DFT results

| crystal | case | theory | remark | result |
|---|---|---|---|---|
| (101)-oriented alpha-cristobalite SiO2 with a silanol number of 4.9 OH/nm2 (all single silanols) | reaction Y-O-H* + Zr(NMe2)4 → Y-O-Zr(NMe2)3* + HNMe2 (next cycle's ligand exchange; following O-H* + YCp3 → O-Y(C5H5)2* + CpH and then O-Y(C5H5)2* + H2O → O-Y(C5H5)(OH)* + CpH and then O-Y(C5H5)(OH)* + H2O → O-Y(OH)2* + CpH; the grafted Y is bonded to three O and one OH of the surface), periodic cell with a 1.63 nm² cross section | r2SCAN+rVV10 | a surface group had already gained or lost an atom, unlike in the equation; the starting fragment isn't quite the equation's | E_HOMO − E_vac of the slab before the reaction step -6.86 eV; energy of the slab's lowest unoccupied state relative to the vacuum level before reaction -1.23 eV; Δμ_⊥ per cell (TS minus unreacted surface, positive toward vacuum) 0.32 e Å |
| Si(100)(2×1) with two F atoms per dimer (one on each Si) | etch step (*Si)2(*SiF)SiF → the surface without it + SiF2(g) (SiF2 leaving, with its neighbour's F; biaxially strained by +2%), periodic slab with a lateral area of 1.23 nm² | r2SCAN+rVV10 | for the first to leave a perfect terrace; its k-points omit Γ, so the gap may be too wide | slab HOMO energy vs. vacuum after reaction, with any gas-phase product removed -6.14 eV; vacuum-referenced energy of the slab's lowest unoccupied state after reaction and desorption of any volatile product -5.45 eV |
| amorphous Si3N4 surface with 4.3 F/nm² and 4.3 NH/nm² | etch step (*N)2SiF2 + F2(g) → (*N)SiF3 + *NF (F2 breaking the Si-N back bond; once the site has reacted with 1 HF), Si site with initial bond lengths Si-F 1.58, 1.58 Å and Si-N 1.72, 1.74 Å, breaking the 1.74 Å bond, 1.16 nm² cell | r2SCAN+rVV10 | its edge-sharing tetrahedra may be unusually reactive; one patch of a glass that a learned potential made; one site of one small amorphous model; the surface is metastable, as it has a lower form | slab HOMO energy vs. vacuum after reaction, with any gas-phase product removed -6.54 eV; vacuum-referenced energy of the slab's lowest unoccupied state after reaction and desorption of any volatile product -2.85 eV; outward surface dipole change per cell from before to after the step, with any gas-phase product removed -0.17 e Å |